compound	case	functional	donor ionization energy ΔE_D from the conduction band edge [eV]	acceptor charge transition level referenced to the VBM [eV]	min(E_T − E_V, E_C − E_T) for the deepest defect level [eV]
β-Bi₂Ti₄O₁₁	Zn_Ti	r²SCAN, against HSE06's band edges	2.57	0.95	0.95